DFT results

DFT (r2SCAN) predicts that Hf2TlC MAX phase has a ρph(300 K) along the most conductive axis of 8.57 uOhm cm, an electrical resistivity anisotropy ratio (max/min) of 6.27, a phonon-limited resistivity at 77 K from the Ziman formula (r2SCAN) of 1.91 uOhm cm, a r2SCAN phonon-limited TCR at 300 K of 0.384 % per K, a Drude relaxation time at 300 K (r2SCAN) of 23.5 fs and a plasma energy ħω_p (r2SCAN) of 4.18 eV.
DFT (r2SCAN) predicts that ScSbO4 [Cmmm] has an αV/3 at 300 K (r2SCAN, full QHA) of 4.2 10⁻⁶/K, a degree of cancellation of the positive thermal expansivity contribution by negative-γ phonon modes at T = 300 K (r2SCAN meta-GGA) of 11 % and a κ_lat/α_linear (r2SCAN, 300 K) of 8.43 MW/m.
r2SCANh gives 6H-gallium phosphide [P63mc] an ε(0) of 10.8. When GaP (zincblende, F-43m) is measured, the static permittivity is 11.1 (298 K).
r2SCAN with the gap of HSE06, with independent particles predicts that Y3InRh4O12 [R3] has a film extinction coefficient at 193 nm of 1.23 and an optical constant n of the film at a wavelength of 193 nm of 2.25.